Calculated properties

| compound | symmetry | system | method | remark | result |
|---|---|---|---|---|---|
| TiCu2 | P6/mmm | (10-10)-oriented surface, 7.3 Å thick layer | HSE06 | - | DOS near EF (about ±0.2 eV) 0.777 states/eV per atom |
| Sc2ZrTi3Nb2C8 | C2/m | - | HSE06 | - | theoretical electronic band gap 0.00 eV |
| AgCd2GaSe4 | Cm | (010) surface, 8.4 Å film | PBEsol+D3(BJ) | - | electron affinity 4.20 eV |
| AuAsO3 | C2/m | (100)-oriented surface, 7.3 Å thick layer | PBEsol | - | work function φ 5.81 eV |
| Zr6Pb2O | P4/mnc | neutral Zr vacancy (site 1 of 2), 36-atom cell | r²SCAN+rVV10 | - | DOS near EF (about ±0.4 eV) 0.723 states/eV per atom |
| SrCa2In2Ge | Cmcm | - | HSE06 | - | DOS near EF (about ±0.4 eV) 0.331 states/eV per atom |
| CaZr4Zn5 | P4/mmm | (101)-oriented surface, 13.2 Å thick layer | r2SCAN | - | mean nearest-neighbour distance 2.845 Å; film thickness measured between the outermost atomic centers 12.57 Å; minimum distance between any two atoms 2.737 Å |
| ScIrCoIn | F-43m | substitutional Hf on the Sc site, 1-in-8 replacement | HISS | - | DOS near EF (about ±0.4 eV) 0.420 states/eV per atom |
| B5N3As2 | Cm | - | HSE06 | doubtful: it includes the strain energy of another functional's geometry | enthalpy of formation -0.20 eV atom⁻¹ |
| copper(III) fluoride | Im-3 | neutral missing F atom, 32-atom supercell | r²SCAN+D4 | - | DOS near EF (about ±0.4 eV) 0.398 states/eV per atom |
| Ru2PtNiAl4 | P4mm | (110)-oriented surface, 8.5 Å thick layer | PBEsol | doubtful | DOS near EF (about ±0.2 eV) 0.517 states/eV per atom |
| wolframite-type ScTaO4 | P2/c | Lu substituting for Ta, 12.5% Lu | GAM | - | theoretical maximum gap around the Fermi energy 3.626 eV; theoretical energy gap between occupied and unoccupied states 0.089 eV |
| LaAuZn2 | Cmcm | (001)-oriented surface, 6.8 Å thick layer | BEEF-vdW | doubtful: it includes the strain energy of another functional's geometry | specific surface energy 0.93 J/m^2 |
| Ni5Cu7 | P3m1 | substitutional Pd on the Cu site (site 1 of 7), with 14.3% palladium | HSE06 | - | DOS near EF (about ±0.4 eV) 0.302 states/eV per atom; spin polarization ratio near the Fermi energy -24.50 %; largest atomic spin magnetic moment 1.208 μ_B |
| Mo2SSe2Te | Cm | two-dimensional crystal, 3L | mTASK | doubtful | ionization energy 4.21 eV |
| LaSc3Al8 | P3m1 | neutral missing Al atom (next to 6 Al, 2 La and 4 Sc), 36-atom supercell | r2SCAN | - | DOS near EF (about ±0.4 eV) 0.591 states/eV per atom |